First-principles data

TiNiGe [F-43m], on the lattice of TiNiSb | DFT (PBEsol) | maximum local spin moment 0.000 μB
titanium difluoride (TiF2) [Fm-3m] | revPBE | maximum local spin moment 1.588 μB
CsVBr3 [P6_3/mmc] | LDA+U | maximum local spin moment 2.547 μB; vs experiment: ordered moment = 1.8 μB (CsNiCl3 type, for V, extrapolated to 0 K, neutron diffraction)
potassium vanadium trifluoride (KVF3) [Pm-3m], lattice parameters set to KMgF3 values | r2SCAN meta-GGA | maximum local spin moment 2.684 μB
TiCl2 [Fm-3m] | DFT (PBE) | maximum local spin moment 1.684 μB
ZrNiGe [F-43m], on the lattice of TiNiGe | WC | maximum local spin moment 0.000 μB